We ran r2SCAN+rVV10 on TcH6F12 (R-3) and found that its electron density of states mass is 31 m_e, its effective density of conduction states at 300 K is 4.4e+21 per cm³, its distance to the next conduction band of its spin is 0.00 eV, its distance to the conduction bottom of the other spin is 0.42 eV, its hole density of states mass is 15 m_e and its effective density of valence states at 300 K is 1.5e+21 per cm³.

When RhIn$_{2}$Sn (No. 63) is calculated with r²SCAN, the field gradient Vzz (Sn) is 23.6 ×10²¹ V/m² and the field gradient's asymmetry (Sn) is 0.62.